Within PBE+D3, a KC(100) slab (space group #71) (4.7 Å thick film) (remark: doubtful: it includes the strain energy of another functional's geometry) is found to have a surface energy γ of 0.4 J/m2. A nanosheet of CdCl2 (space group #166) (2-layer stack) was studied in r2SCAN+D3(BJ) (remark: doubtful), where its orientationally averaged effective hole mass (harmonic average) equals 1.155 m0.